Computed values

According to r²SCAN, tetragonal chromium zirconium fluoride CrZrF6 (I4/mmm, No. 139) has a maximum local magnetic moment of 3.14 μB, a magnetization of 0.00 T and an energy gain of the FM state over the most stable alternative spin configuration of -1 meV per magnetic atom.

According to GGA-PBE, trigonal CaAlGeH (P3m1, No. 156) has a density ρ of 3.26 g cm⁻³, a formation energy with respect to competing phases of 1 meV/atom and a cohesive energy E_c of 3.29 eV per atom.

According to HSEsol, tetragonal K2PdBr2Cl4 (I4/mmm, No. 139) has a total magnetic moment per atom of 0.0 μB/atom.

According to r²SCAN+U, trigonal nickel manganese oxide Ni2MnO3 (P-3m1, No. 164) has a density ρ of 6.29 g cm⁻³ and a formation energy with respect to competing phases of 12 meV/atom.